Computed values

[PBEsol] Zr2AgAl intermetallic [I4/mmm, No. 139], (100)-oriented surface, 6.4 Å thin film: surface energy γ = 1.69 J/m^2
[SCAN+rVV10] ZrTi2PdO (zirconium titanium palladium oxide) [I4/mcm, No. 140], neutral Zr-on-Pd antisite defect (Zr_Pd), 30-atom supercell, referenced to the pure elements (remark: doubtful: it includes the strain energy of another functional's geometry): ΔE_f = 2.60 eV
[TM] NiGa4Al intermetallic [I4/mcm, No. 140], substitutional Zn on the Ga site (Zn_Ga), 1 in every 16 substituted (remark: doubtful): density of states within about 0.4 eV of the Fermi energy = 0.283 states/eV per atom
[r2SCAN] In6N3PAs2 [P3m1]: a = 3.869 Å, lattice parameter c = 19.53 Å